Simulation summary

| Formula | Space group | Case | Theory | Remark | Result |
|---|---|---|---|---|---|
| TiS$_2$ | P6$_3$/mmc, no. 194 | - | rev-vdW-DF2 | - | density of states N(E) averaged over approximately E$_F$ ± 0.4 eV 0.490 states/eV per atom |
| LuVCo$_4$ | F$\bar{4}$3m, no. 216 | - | MACE-MPA-0 (machine-learned potential) | - | VRH shear modulus G 23.45 GPa; modulus of elasticity (Hill average) 65.54 GPa; c$_{11}$ 140.2 GPa; c$_{12}$ 89.38 GPa; c$_{44}$ 22.24 GPa; highest phonon frequency at q = 0 for the cell used in the calculation 294.6 cm^-1 |
| Ta6GaPt | Pm-3 | - | DFT-r2SCAN | - | formation enthalpy -0.29 eV per atom |
| Sc$_2$Os$_3$Co | R$\bar{3}$m, no. 166 | - | DFT-PBEsol | - | formation enthalpy -0.35 eV per atom |
| BiInP$_2$ | R3m, no. 160 | - | DFT-r2SCAN | doubtful: it includes the strain energy of another functional's geometry | formation enthalpy 0.13 eV per atom |
| CdHgSn$_2$Se$_2$ | Pccm, no. 49 | (1,1) superlattice | DFT-HSE06 | doubtful | density of states N(E) averaged over approximately E$_F$ ± 0.4 eV 0.133 states/eV per atom |
| Ca4Zn2Al | R-3m | - | DFT-r2SCAN | - | mean atomic volume 27.9 Å³ per atom |
| Ga$_3$P$_2$As | I$\bar{4}$m2, no. 119 | - | DFT-r2SCAN | - | formation enthalpy -0.49 eV per atom |
| HfZrInN | P2/m, no. 10 | (1,1) superlattice | DFT-r2SCAN | - | mean atomic volume 17.1 Å³ per atom |
| BaPb$_2$ | P$\bar{3}$m1, no. 164 | - | vdW-DF2 | - | mean atomic volume 42.5 Å³ per atom |
| BaCaMg$_4$Sb$_4$ | Cmmm, no. 65 | (1,1) superlattice | DFT-PBEsol | - | mean atomic volume 28.6 Å³ per atom |
| ZrTiTa$_2$V$_4$Ge$_4$ | Pmm2, no. 25 | (1,1) superlattice | DFT-r2SCAN | - | mean interatomic distance between zirconium and its 5 nearest neighbouring atoms 2.719 Å |
| Mo2NiPt | P2/m | 2 + 2 superlattice | DFT-HSE06 | - | mean atomic volume 13.9 Å³ per atom |
| Rb2K2ZnCdPbSn | Cm | 1 + 1 superlattice | evGW0@r²SCAN | - | computed band-gap energy 0.79 eV |
| NiRuAl3 | Cmmm | 1 + 1 superlattice | HSE03 | - | mean atomic volume 13.1 Å³ per atom |
| Mn$_4$BC | Pbcm, no. 57 | (2,2) superlattice | DFT-PBEsol | - | density of states N(E) averaged over approximately E$_F$ ± 0.4 eV 1.118 states/eV per atom |